DFT results

Formula & Space group & System & Theory & Remark & Surface formation energy [J m⁻²] & experiment \\
\hline
(11$\bar{2}$0)-oriented rhombohedral PbCdTe$_{2}$ surface & R$\bar{3}$m & film thickness 4.5 Å & PET-OMat-S (machine-learned potential) & - & 0.08 & - \\
zinc-blende HfC & F-43m & (110) surface, 3.6 Å film & GGA-PBEsol & doubtful: it includes the strain energy of another functional's geometry & 2.07 & HfC (phase not stated): mean surface energy = 2.13 J/m² (1723 K, multiphase equilibrium) \\
stishovite (SiO2) & P42/mnm & (100) surface, 8.4 Å film & GGA-PBEsol & - & 1.34 & SiO2 (phase not stated): mean surface energy = 0.3 J/m² \\
(001)-oriented orthorhombic HfTiN$_{2}$ surface & Pmmn & film thickness 10.5 Å & MACE-MPA-0 (machine-learned potential) & - & 2.27 & - \\